HSE06 ΔSCF predicts that a C atom (bonded to 1 H at 1.08 Å and 2 C at 1.27 to 1.52 Å; 1.1 Å from the defect's centre; 0.3 Å into the 4H-SiC from the interface at the Si face (0001) of 4H-SiC) at a regular C-C bond with added O (charge +2; 0.9 Å into the 4H-SiC from the interface at the Si face (0001) of 4H-SiC) in a stack of atomistic model 4 of SiO2 on the basal planes of 4H-SiC (remark: atoms' shifts narrowly missed their lab check; one small model of the interface; atoms move off their sites; the passivant doesn't stay bonded at the defect; a bond of the stack has broken; the named bond stays whole, and another breaks) has a C 1s binding energy shift with respect to the average in the interior of defect-free 4H-SiC of 2.95 eV.